When P42/nmc-phase ZrO2 whose cation sites are 3.12% Be and whose O sites are 1.56% vacant, the vacancies compensating the dopant (epitaxially strained to the (111) plane of the polar phase at 0% biaxial strain, in its own lowest-energy orientation, single Zr31BeO63 SQS) is calculated with HSE06 on r2SCAN+rVV10 geometries (remark: not checked against measurements), the highest filled level relative to the polar Pca21 film's (aligned at the anions) is -0.08 eV and the lowest empty level relative to the polar Pca21 film's (aligned at the anions) is 0.41 eV.